Calculated properties

We ran RPBE//rev-vdW-DF2 on *CH2CH(CH2)N → *CH2CHCH2 + *N on NiAl(100) (Al-terminated) and found that its activation energy from the adsorbed reactant is 1.10 eV.

We ran G0W0@ωB97X-D3(BJ)//ωB97X-D3(BJ) on gaseous SbOF2 (name: difluorooxoantimony) (remark: not checked against measurements) and found that its negative of the energy of occupied level 1 relative to vacuum, counted from the highest, degenerate levels grouped is 12.0 eV, its negative of the energy of occupied level 2 relative to vacuum, counted from the highest, degenerate levels grouped is 12.1 eV, its negative of the energy of occupied level 3 relative to vacuum, counted from the highest, degenerate levels grouped is 12.5 eV, its negative of the energy of occupied level 4 relative to vacuum, counted from the highest, degenerate levels grouped is 13.3 eV, its negative of the energy of occupied level 5 relative to vacuum, counted from the highest, degenerate levels grouped is 14.4 eV and its negative of the energy of occupied level 6 relative to vacuum, counted from the highest, degenerate levels grouped is 14.4 eV.

We ran ωB97M-V/C-PCM//B3LYP-D4 on the H2O2-induced oxidation in water of the Si–Sn linkage in a SiH2(OH)–SnH3 cluster representing SiGeSn (stepwise oxidation mechanism, 3 additional explicit waters, etchant concentration 1 mol/L) (remark: this method missed its lab check) and found that its log10 k (Eyring, per bond, k in s⁻¹, 25 °C, 1 M etchant) is -2.1.

When a C atom (in C7H9; bonded to 3 H and C) of the adsorbed product of the step Ru(EtCp)2 → Ru(EtCp)* + EtCp* on adsorbate-free Ru(0001) (adsorbed at a surface density of 0.99 × 10¹⁴ per cm²) is calculated with r2SCAN on r2SCAN+rVV10 geometries (remark: the product may have lower forms), the ground-state partial charge on C from Bader analysis is 0.05 e, the Bader charge on core-ionised C, counting the hole's positive charge is -1.10 e and the ΔN_Bader of the adsorbate (core-hole state minus ground state, overestimates charge transfer) is 0.64.

When BN(10-10) surface in P63/mmc (layered hexagonal structure, 17.3 Å slab, cut between atomic planes 1.44 Å apart, with B and N outermost on both sides, reconstructed in a cell of 2.50 × 13.05 Å, for the B atom 0.17 Å below the outermost atom) is calculated with r2SCAN+rVV10 (remark: the clean faces are a reconstruction, which may need heat to form; may depend on the slab's thickness; the slab may have begun to change phase, so it may depend on the thickness), the q_Bader is 2.26 e and the nearest B–N separation is 1.454 Å.

When the Ti cluster of 3 atoms on the hydroxylated α-Al2O3(0001) surface, with 15.3 bridging OH per nm² (energetically lowest form found, including reactive binding to the surface) is calculated with DFT (PBEsol) (remark: the same calculation in r2SCAN+rVV10 missed its lab check; includes the adatoms' reaction with the surface's H; it reacts with the surface, and a lower structure may well be missing), the binding energy per atom relative to isolated adatoms (positive = bound) is -0.92 eV.

When the aqueous equilibrium [Cr(C2H8N2)(H2O)4]³⁺ + C2H8N2 ⇌ [Cr(C2H8N2)2(H2O)2]³⁺ + 2 H2O (ligand, in any protonation state: ethylenediamine) is calculated with PBE0-D3(BJ)/SMD//B3LYP-D4 with no outer waters (remark: the same calculation in ωB97M-V/SMD missed its lab check; the method's mean absolute error on like measurements is 10.0 log units), the log10 of the association constant at 25 °C is 17.5.

When an In atom (bonded to 6 O; 3.81 Å from the defect) at an O vacancy (charge +2; the missing O was bonded to 4 In; nearest metals In at 2.2 Å, In at 2.4 Å, In at 2.5 Å, In at 2.5 Å and In at 3.0 Å) in amorphous 3:2:1 indium-gallium-zinc oxide is calculated with DFT (r2SCAN) (remark: not checked against measurements; a learned potential made the glass; without the cell's charged background, about 0.2 eV higher per unit of positive charge; with the core hole its sign may differ), the initial-state chemical shift of the In 1s binding energy from its mean in the defect-free film is 0.22 eV and the In 1s BE shift (initial state only, same atom, defective minus pristine) is 0.20 eV.

When an As-for-Si substitution neighboring a Cl-for-C substitution in 4H-SiC in P63mc (on the hexagonal site of Si and the quasi-cubic site of C, magnetic moment 0 μB at charge +2 and 1 μB at charge +1, metastable configuration at charge +1) is calculated with DFT (r2SCAN) (remark: this method missed its lab check), the E(+2/+1) - E_VBM is 1.93 eV and the E_CBM - E(+2/+1) is 0.68 eV.

When a substrate-free layer, 0.74 nm thick, parallel to the (10-11) plane of VSi2 in P6222 (atomic layers: 16, termination: Si on both faces, as-cut spacing to next Si layer: 0.60 Å, temperature: 300 K, transport direction: [1-210], projection: atomic spheres) is calculated with DFT (r2SCAN) (remark: magnetic here, unlike the bulk, perhaps spuriously; functionals differ widely on its moments), the relative contribution of atomic layer 7 from the top (silicon) to the ballistic conductance is 0.6 %, the relative contribution of atomic layer 8 from the top (silicon) to the ballistic conductance is 0.7 %, the relative contribution of atomic layer 9 from the top (silicon) to the ballistic conductance is 0.6 %, the relative contribution of atomic layer 10 from the top (silicon) to the ballistic conductance is 0.6 %, the G_layer/G_total (ballistic, layer 11 from the top, V/Si) is 14.5 % and the relative contribution of atomic layer 12 from the top (vanadium) to the ballistic conductance is 13.3 %.

When interstitial C in HfN in Fm-3m (C takes a site of N and pushes that atom out, under 1 bar each of CH4 and H2, if no compound forms) is calculated with PBEsol on rescaled r2SCAN geometries (remark: not checked against measurements), the base-10 logarithm of the solid solubility of carbon at 100 °C in atoms per matrix atom is -65.4, the base-10 logarithm of the solid solubility of carbon at 400 °C in atoms per matrix atom is -33.7 and the base-10 logarithm of the solid solubility of carbon at 800 °C in atoms per matrix atom is -18.7.

We ran DFT (r2SCAN) on an O-for-As substitution in AlAs (charge -1, Cs symmetry, local vibrational mode: the 8th highest of 8, mostly of atoms other than the defect's O, in a phonon gap) and found that its fraction of the mode's kinetic energy on a nearby As atom (3rd largest contribution among 3 such atoms) is 0.04.